Computed values

* MnTl2Br5 (No. 8): r2SCAN+U+rVV10 shifted to the HSE06 gap n(0) 2.48, high-frequency dielectric constant 6.16, real refractive index (589 nm) 1.67, long-wavelength birefringence 0.514, birefringence Δn at 589 nm 0.331, photon energy at which the direct absorption coefficient reaches 1 μm⁻¹ 1.33 eV